DFT results

BEEF-vdW on rescaled rev-vdW-DF2 geometries gives a single Ru-for-Ta substitution 3.7 Å deep in the N-terminated ε-TaN(101̄1) slab (remark: the same calculation in rev-vdW-DF2 missed its lab check on pure metals) a substitutional formation energy E_form (Ru supplied by solid ruthenium, Ta removed to solid tantalum) of 4.05 eV.

rev-vdW-DF2 predicts that substitutional As at the Si site 1.9 Å below the Co/Si-terminated CoSi₂(110) surface (remark: this method missed its lab check on pure metals) has an As-on-Si defect formation energy E_f (chemical potentials: gas-phase AsH₃ − 3/2 H₂ for As, elemental solid for Si) of -0.02 eV and a segregation energy relative to the equivalent site 3.8 Å below the surface (negative if this site is favored) of -0.01 eV.